With r²SCAN + harmonic transition-state theory, we obtain for regular O atom near the a-HfO2/a-InGaZnO4 interface (1.8 Å into the amorphous HfO2 from interface 1, total charge +1, reaction: O-H → H on another O, sought towards the channel's middle) (remark: one path at one site in one model; only H's modes are counted; no tunnelling; not checked against measurements) a forward H/D kinetic isotope effect at 125 °C of 3.7, a forward H/D kinetic isotope effect at 400 °C of 2.3, a reverse H/D kinetic isotope effect at 125 °C of 3.9 and a reverse H/D kinetic isotope effect at 400 °C of 2.4.
With r²SCAN + harmonic transition-state theory, we obtain for non-defect Hf-O bond near the interface of a-InGa3Zn2O8 covered by a-HfO2 (3.0 Å into the amorphous HfO2 from interface 1, total charge 0, reaction: Hf-O + H2 → Hf-H + H-O) (remark: one path at one site in one model; the reactants have a lower arrangement; only H's modes are counted; no tunnelling; not checked against measurements) a forward H/D kinetic isotope effect at 125 °C of 2.7 and a forward H/D kinetic isotope effect at 400 °C of 2.2.